Calculated properties

trigonal MoVS2Se2 (space group P3m1) | HSE06+D3(BJ) | lowest ω_opt(Γ) (< 0 if imaginary): 38.15 cm-1
cubic lithium zirconium ruthenium phosphide (LiZrRuP) (space group F-43m) | MN12-SX | calculated band gap Eg: 1.92 eV
tetragonal yttrium rhodium cobalt phosphide (YRhCoP2) (space group I-4m2), lattice fixed to that of CaRhCoP2 | DFT-PBEsol | magnetic moment: 0.15 μB/atom
rhombohedral aluminum cobalt fluoride (AlCoF6) (space group R-3) | DFT-PBEsol | transverse elastic wave velocity in the polycrystal: 3.558 km s⁻¹ | θD from elastic constants: 509.2 K
tetragonal intermetallic SrAlPd2Ga (space group I-4m2) | DFT-PBEsol (remark: doubtful) | c-axis Drude plasma frequency: 4.063 eV | ρλ along the c-axis: 23.25 10⁻¹⁶ Ω m²
V5Pt (space group Cmmm) | DFT (r2SCAN) | density of states within about 0.2 eV of the Fermi energy: 0.802 states/eV per atom
cubic intermetallic LiZrPdGa (space group F-43m) | PET-OMAD-S+D3(BJ) (machine-learned potential) | bulk modulus B: 129 GPa
tetragonal Sr4CoCuAg2N2 (space group I4/mmm) | SevenNet-l3i5 (machine-learned potential) | lowest ω_opt(Γ) (< 0 if imaginary): 30.70 cm-1
rhombohedral CdAlAsSe (space group R3m) | DFT (LDA) | calculated band gap Eg: 1.05 eV
hexagonal intermetallic VCu2 (space group P6/mmm) | DFT-PBEsol | density of states within about 0.2 eV of the Fermi energy: 0.388 states/eV per atom | ⟨vF⟩: 3.789 10⁵ m/s | arithmetic mean of the Voigt and Reuss shear moduli: 89.28 GPa | polycrystalline Young's modulus (Hill): 231.4 GPa | c11: 352.6 GPa | c12: 129.1 GPa
tetragonal Sr2Cr3As2O2 (space group I-4m2) | HISS | volume: 17.6 Å^3/atom
triclinic magnesium lead gallium oxide (MgPb3Ga4O10) (space group P1) | DFT (r2SCAN) | static dielectric constant: 14.4